Calculated properties

Q: What does PBEsol give for the copper chromium indium oxide Cu2CrInO4 (C2/m, #12) (remark: not the ground state)?
A: The conduction-band effective mass is 0.65 m₀.